* HfSnO4 in P21212: DFT (r2SCAN) phonon thermal conductivity κph in the direction where it is highest, from the Boltzmann equation with r2SCAN at room temperature 15.26 W/(m·K)
* AgGa3Sb2Te2 in P-4m2, #115, temperature: 300: r²SCAN+rVV10 phonon thermal conductivity κph in the direction where it is highest, from the Boltzmann equation with r2SCAN at room temperature 3.72 W/(m·K), isotropic average of the lattice thermal conductivity tensor at room temperature without isotopic disorder (phonon Boltzmann equation, r2SCAN meta-GGA) 2.98 W/(m·K), four-phonon contribution to the total scattering rate of heat-carrying phonons at room temperature (BTE, r2SCAN) 26.6 %, phonon mean free path at 50% cumulative lattice thermal conductivity at room temperature (BTE, r2SCAN) 19.9 nm, lattice thermal conductivity along the a axis at room temperature from the Boltzmann transport equation with r2SCAN 3.72 W/(m·K), BTE-calculated b-direction phonon thermal conductivity κph at room temperature in r2SCAN 3.72 W/(m·K)